First-principles data

* uncovered GaN(10-10) substrate, recoil ejection of N from the surface, N recoil perpendicular to and away from the surface, outermost site, 3 N–Ga surface bonds, cell area 0.99 nm², 0 K: r²SCAN mean N–Ga anchoring bond length, pre-kick 1.86 Å, initial Bader charge of the N recoil atom -1.52 e, average Bader charge on the bonded Ga neighbours prior to recoil 1.58 e